Calculated properties

Formula; Space group; System; Functional; Surface energy [J/m²]
tetragonal NiCuAl₂ (1 1 0) surface; No. 123; 4.1 Å thick film; MACE-MPA-0 (machine-learned potential); 1.29